## Ba3Si2As4 (No. 15)
HSE06 with spin-orbit coupling results
excess of the least direct gap over the band gap by HSE06 with spin-orbit coupling: 0.07 eV
narrowing of HSE06's band gap by spin-orbit coupling: 0.01 eV

## ScInS3 (No. 70)
HSE06 with spin-orbit coupling results
excess of the least direct gap over the band gap by HSE06 with spin-orbit coupling: 0.00 eV
narrowing of HSE06's band gap by spin-orbit coupling: 0.00 eV

## NaBaSn (No. 44)
HSE06 with spin-orbit coupling results
excess of the least direct gap over the band gap by HSE06 with spin-orbit coupling: 0.20 eV
narrowing of HSE06's band gap by spin-orbit coupling: 0.09 eV

## Zn2Si2SbAs3 (No. 5)
HSE06 with spin-orbit coupling results
excess of the least direct gap over the band gap by HSE06 with spin-orbit coupling: 0.00 eV
narrowing of HSE06's band gap by spin-orbit coupling: 0.10 eV

## Zn2SnGeP4 (No. 82)
HSE06 with spin-orbit coupling results
excess of the least direct gap over the band gap by HSE06 with spin-orbit coupling: 0.13 eV
narrowing of HSE06's band gap by spin-orbit coupling: 0.03 eV

## Ag2CuPTe4 (No. 82)
HSE06 with spin-orbit coupling results
excess of the least direct gap over the band gap by HSE06 with spin-orbit coupling: 0.02 eV
narrowing of HSE06's band gap by spin-orbit coupling: 0.16 eV

## PbZrO4 (No. 13)
HSE06 with spin-orbit coupling results
excess of the least direct gap over the band gap by HSE06 with spin-orbit coupling: 0.18 eV
narrowing of HSE06's band gap by spin-orbit coupling: -0.02 eV

## NbS2Br2 (No. 12)
HSE06 with spin-orbit coupling results
excess of the least direct gap over the band gap by HSE06 with spin-orbit coupling: 0.01 eV
narrowing of HSE06's band gap by spin-orbit coupling: 0.01 eV

## rock-salt barium oxide (No. 225)
HSE06 with spin-orbit coupling results
excess of the least direct gap over the band gap by HSE06 with spin-orbit coupling: 0.00 eV
narrowing of HSE06's band gap by spin-orbit coupling: 0.04 eV

## Sr2Ag2ZrS5 (C2/m)
HSE06 with spin-orbit coupling results
excess of the least direct gap over the band gap by HSE06 with spin-orbit coupling: 0.31 eV
narrowing of HSE06's band gap by spin-orbit coupling: 0.01 eV

## Cu2ZnGeTe3S (No. 8)
HSE06 with spin-orbit coupling results
excess of the least direct gap over the band gap by HSE06 with spin-orbit coupling: 0.23 eV
narrowing of HSE06's band gap by spin-orbit coupling: 0.12 eV

## Ca2Sb2S5 (No. 14)
HSE06 with spin-orbit coupling results
excess of the least direct gap over the band gap by HSE06 with spin-orbit coupling: 0.00 eV
narrowing of HSE06's band gap by spin-orbit coupling: 0.05 eV

## rhombohedral bismuth telluride
HSE06 with spin-orbit coupling results
excess of the least direct gap over the band gap by HSE06 with spin-orbit coupling: 0.11 eV
narrowing of HSE06's band gap by spin-orbit coupling: 0.77 eV

## wurtzite-stannite Cu2HgGeS4 (Pmn21)
HSE06 with spin-orbit coupling results
excess of the least direct gap over the band gap by HSE06 with spin-orbit coupling: 0.00 eV
narrowing of HSE06's band gap by spin-orbit coupling: 0.01 eV

## Cs2BiSb2 (No. 69)
HSE06 with spin-orbit coupling results
excess of the least direct gap over the band gap by HSE06 with spin-orbit coupling: 0.00 eV
narrowing of HSE06's band gap by spin-orbit coupling: 0.02 eV

## YAgTe2 (No. 113)
HSE06 with spin-orbit coupling results
excess of the least direct gap over the band gap by HSE06 with spin-orbit coupling: 0.03 eV
narrowing of HSE06's band gap by spin-orbit coupling: 0.05 eV